DFT results

crystal	space group	case	theory	remark	electron effective mass m* [m_e]
BaSr2ZnTe4	#10	-	MS-PBEl	-	0.16
C8O4Te2	Pca21	-	rVV10	-	1.92
AuBSe2	#122	-	HSE06 hybrid DFT	-	0.13
CdHgZn2Te4	Cm	-	r2SCAN meta-GGA	-	0.07
higher manganese silicide Mn4Si7	-	-0.8% uniaxial strain along [001]	TM	doubtful: the result may have an error that comes from the set-up or the analysis	2.89
BaCdSn2O6	#155	-	r2SCAN meta-GGA	-	0.21
Cu4Ca2SiGeS8	#38	-	GGA-PBEsol	-	0.27
SO2	#41	at 2 GPa	PBEsol+D3	-	1.48
KNaCdSnS4	I-4	+2.25% shear strain between [100] and [001]	LAK	-	0.32
Cu5FCl4	#139	-	r2SCAN meta-GGA	doubtful: the gap is so narrow that the bands may be inverted	0.37
SrPb3Ti4O12	#38	-	r2SCAN meta-GGA	doubtful	0.82
CSe2	#136	-	rVV10	doubtful	0.82
C8H18N2Te4	#12	at 2 GPa	revTPSS	-	1.16
In2HfBr2I4	#12	-1.5% biaxial strain in the (100) plane	r2SCAN meta-GGA	-	1.05
scheelite-type LuVO4	#88	-3.6% biaxial strain in the (110) plane	GGA-PBEsol	doubtful	1.44
InScN2	#164	-	HSE06 hybrid DFT	-	0.21
C7H16F3NO3S	#2	at 2 GPa	HSE06+D3	-	1.09
Mg2HgZnS4	#121	+1.5% shear strain between [100] and [001]	vdW-DF-cx	-	0.19
C2F3N	P21/c	at 1.5 GPa	DFT-LDA	-	2.33
PbZrN2	R-3m	-	r2SCAN meta-GGA	-	2.03
Mg3Hg2SeTe4	R3m	-2% biaxial strain in the (0001) plane	GGA-PBEsol	-	0.06
Ga3SbSe2Te4	#6	-	r2SCAN+D3(BJ)	-	0.39
Ga2Te5	I4/m	+1% uniaxial strain along [100]	mBJ	doubtful	0.24
Mn3Al3SiGe2	#39	-	GGA-PBEsol	-	0.95
RuAgF6	#148	-1.2% uniaxial strain along [0001]	HSE06 hybrid DFT	doubtful	4.17
NaFeAlH6	#149	-	HSE06 hybrid DFT	-	1.09
Ba4SSe3	R-3m	-	GGA-PBEsol	-	0.40
elpasolite Cs2NaYBr6	Fm-3m	-0.8% biaxial strain in the (001) plane	GGA-PBEsol	-	1.15
GeSi5	#21	-1.5% biaxial strain in the (001) plane	rSCAN	-	0.34
La2GeBr2	#166	-	rVV10	-	0.35
Ga3BP4	#121	at 6 GPa	MVS	-	0.36
Li2HgSiS2Se2	#42	-	HSE06 hybrid DFT	-	0.22